{"compound": "gaseous Sb(CF3)3", "system": "name: tris(trifluoromethyl)antimony", "method": "binary-encounter-Bethe (BEB) theory on Hartree-Fock orbitals with an ωB97M-V threshold", "remark": "not checked against measurements", "peak total electron-impact ionisation cross-section [Å²]": 15.2, "peak position of the electron-impact ionization cross section [eV]": 116}
{"compound": "gaseous CHBr3", "system": "name: tribromomethane", "method": "binary-encounter-Bethe (BEB) theory on Hartree-Fock orbitals with an ωB97M-V threshold", "remark": "not checked against measurements", "peak total electron-impact ionisation cross-section [Å²]": 13.6, "peak position of the electron-impact ionization cross section [eV]": 65}
{"compound": "gaseous GaMe(NEt2)", "system": "name: (diethylamido)(methyl)gallium", "method": "binary-encounter-Bethe (BEB) theory on Hartree-Fock orbitals with an ωB97M-V threshold", "remark": "not checked against measurements", "peak total electron-impact ionisation cross-section [Å²]": 19.0, "peak position of the electron-impact ionization cross section [eV]": 74}
{"compound": "gaseous GaMe2(NSi2H6)", "system": "name: (disilylamido)dimethylgallium", "method": "binary-encounter-Bethe (BEB) theory on Hartree-Fock orbitals with an ωB97M-V threshold", "remark": "not checked against measurements", "peak total electron-impact ionisation cross-section [Å²]": 18.6, "peak position of the electron-impact ionization cross section [eV]": 70}
{"compound": "gaseous VO2Cl", "system": "name: chlorodioxovanadium", "method": "binary-encounter-Bethe (BEB) theory on Hartree-Fock orbitals with an ωB97M-V threshold", "remark": "not checked against measurements; its ionization threshold is unsure; Hartree-Fock's electronic state may differ from DFT's", "peak total electron-impact ionisation cross-section [Å²]": 8.30, "peak position of the electron-impact ionization cross section [eV]": 89}
{"compound": "gaseous RuCl(OH)", "system": "name: chloro(hydroxo)ruthenium", "method": "binary-encounter-Bethe (BEB) theory on Hartree-Fock orbitals with an ωB97M-V threshold", "remark": "not checked against measurements; Hartree-Fock's electronic state may differ from DFT's", "peak total electron-impact ionisation cross-section [Å²]": 9.48, "peak position of the electron-impact ionization cross section [eV]": 80}
{"compound": "gaseous Ir(O2CH)3", "system": "name: tris(formato)iridium", "method": "binary-encounter-Bethe (BEB) theory on Hartree-Fock orbitals with an ωB97M-V threshold", "remark": "not checked against measurements; Hartree-Fock's electronic state may differ from DFT's", "peak total electron-impact ionisation cross-section [Å²]": 17.8, "peak position of the electron-impact ionization cross section [eV]": 97}
{"compound": "gaseous RhCp(chd)", "system": "name: (1,3-cyclohexadiene)(cyclopentadienyl)rhodium", "method": "binary-encounter-Bethe (BEB) theory on Hartree-Fock orbitals with an ωB97M-V threshold", "remark": "not checked against measurements; Hartree-Fock's electronic state may differ from DFT's", "peak total electron-impact ionisation cross-section [Å²]": 30.1, "peak position of the electron-impact ionization cross section [eV]": 75}